low-density a-InGaZnO₄ (ρ = 5.53 g/cm³), O atom (bonded to 2 In, 1 Ga and 1 Zn; 2.38 Å from the defect) at an O vacancy (charge +2; the missing O was bonded to 2 In and 1 Ga; nearest metals In at 2.1 Å, In at 2.5 Å, Ga at 2.6 Å, Ga at 3.2 Å and Zn at 3.6 Å)
functional: r²SCAN
remark: such values missed their lab check; a learned potential made the glass; includes a lasting rearrangement of the glass
electric quadrupole coupling constant C_Q of the O-17 nucleus: -0.78 MHz
asymmetry ηQ of the quadrupole coupling tensor: 0.57